[r²SCAN+SOC] tetragonal Au₂AgCuIn₂ in P-4m2, no. 115, neutral point defect Cuᵢ, 24-atom supercell, referenced to the pure elements (remark: doubtful: it includes the strain energy of another functional's geometry): formation enthalpy = -0.13 eV
[BEEF-vdW] triclinic Nb₆WC₂N₅ in P1, no. 1, neutral point defect N_C (next to 6 Nb), 28-atom supercell, referenced to the pure elements (remark: doubtful: it includes the strain energy of another functional's geometry): formation enthalpy = -1.72 eV
[r2SCAN] rhombohedral Mg₂GaAl₃O₈ in R3m, no. 160, neutral point defect Al_Mg (4-fold site), 56-atom supercell, referenced to the pure elements: formation enthalpy = 1.15 eV
[r2SCAN] tetragonal MgHf₂Pd₉ in P4/mmm, no. 123, neutral point defect Pd_Hf, 24-atom supercell, referenced to the pure elements: formation enthalpy = 3.85 eV
[r2SCAN] rhombohedral Hf₂Te₃ in R-3, no. 148, neutral point defect v_Hf (7-fold site), in the tellurium-rich limit, using a cell of 30 atoms: formation enthalpy = -1.19 eV
[PBEsol] hexagonal Mg₃BN₃ in P6₃/m, no. 176, neutral point defect v_Mg, 28-atom supercell, referenced to the pure elements: formation enthalpy = 5.11 eV
[MS1] Co2AuSe4 in I41/amd, neutral B interstitial, 28-atom cell, from the pure elements (remark: doubtful: it includes the strain energy of another functional's geometry): formation enthalpy = 1.92 eV
[r²SCAN+SOC] SrY3In4 in P4/mmm, neutral Sr vacancy, 32-atom cell, from the pure elements: formation enthalpy = 1.42 eV
[PBEsol] orthorhombic PtCuAl₆ in Pmmm, no. 47, neutral point defect v_Cu, 32-atom supercell, referenced to the pure elements: formation enthalpy = 0.75 eV
[PET-OMat-S (machine-learned potential)] Mg2TiGa in P4/mmm, neutral Ti vacancy, 32-atom cell, from the pure elements: formation enthalpy = 1.11 eV
[PBEsol] In4Ga2PAs5 in Pm, neutral As-on-Ga antisite (site 1 of 2), 24-atom cell, from the pure elements: formation enthalpy = 1.74 eV
[r2SCAN] tetragonal Y₂AgGa₉ in P4/mmm, no. 123, neutral point defect v_Ga (site 2 of 4), 24-atom supercell, referenced to the pure elements (remark: doubtful): formation enthalpy = 0.93 eV
[AM05] monoclinic Cs₂Al₂P₂S in C2/m, no. 12, neutral point defect P_S, 35-atom supercell, referenced to the pure elements (remark: doubtful: it includes the strain energy of another functional's geometry): formation enthalpy = 2.65 eV
[TM] monoclinic RhPt₅Zn₆ in P2/m, no. 10, neutral point defect v_Zn (next to 7 Pt, 1 Rh and 4 Zn), 24-atom supercell, referenced to the pure elements (remark: doubtful: it includes the strain energy of another functional's geometry): formation enthalpy = 2.53 eV
[AM05] cubic HfTiAl₄ in F-43m, no. 216, neutral point defect Ti_Hf, 48-atom supercell, referenced to the pure elements (remark: doubtful: it includes the strain energy of another functional's geometry): formation enthalpy = 0.38 eV
[HSE06] orthorhombic ScCoP in Pnma, no. 62, neutral point defect Hᵢ, 24-atom supercell, referenced to the pure elements (remark: doubtful: it includes the strain energy of another functional's geometry): formation enthalpy = 0.13 eV